Q: What does HSE12s give for ordered RbAlSe1.5S0.5 (P1) (remark: doubtful: it includes the strain energy of another functional's geometry)?
A: The ΔH_mix relative to RbAlS2 (C2/c) and RbAlSe2 (C2/c) is 1.442 meV/atom.